First-principles data

compound  system  method  remark  transition level (0/2−) below Ec [eV]
O at an interstitial site in a-InGaZnO₄  at a site where it rests at charge 0 as a peroxide ion, with O bonded to In at 2.24 Å, In at 2.25 Å, In at 2.30 Å, and O bonded to Ga at 2.09 Å, Ga at 2.32 Å  HSE06 (relaxed in HSE06)  a learned potential made the glass; not checked against measurements, and a related check on crystals missed; the RPA puts such levels lower in energy; one site in one model  1.08